Computed values

orthorhombic lead monoxide | r²SCAN+rVV10 | shear modulus 15 GPa | Young's modulus 38 GPa
NiPd₃AlGe₃ [Pm] | r2SCAN meta-GGA | shear modulus 58 GPa | Young's modulus 153 GPa
PbMn₂O₅ [P1̄] | r²SCAN+U+rVV10 | shear modulus 39 GPa | Young's modulus 101 GPa
Na₃Mg₄Au₃Sb₂O₁₂ [C2/m] | r2SCAN meta-GGA | shear modulus 57 GPa | Young's modulus 148 GPa
Ba₅Hf₄TaN₁₀ [P4/n] | r2SCAN meta-GGA | shear modulus 44 GPa | Young's modulus 116 GPa
Li₄Cd₂Sn₂SeS₇ [P1] | r²SCAN+rVV10 | shear modulus 13 GPa | Young's modulus 34 GPa
TlSmS₂ [R3̄m] | r²SCAN+rVV10 | shear modulus 28 GPa | Young's modulus 72 GPa
Sc₇W₃O₂₀ [Cmmm] | r²SCAN+U | shear modulus 92 GPa | Young's modulus 238 GPa
TiTa₃Pt₈ [Amm2] | r2SCAN meta-GGA | shear modulus 88 GPa | Young's modulus 237 GPa
Li6Ba8Zn2NF23 [I4/mmm] | r2SCAN meta-GGA | shear modulus 44 GPa | Young's modulus 112 GPa
TiGe2V2O10 [P42/mnm] | r²SCAN+U | shear modulus 138 GPa | Young's modulus 350 GPa
NaSc3Ga4Hf2N10 [R3m] | r2SCAN meta-GGA | shear modulus 99 GPa | Young's modulus 248 GPa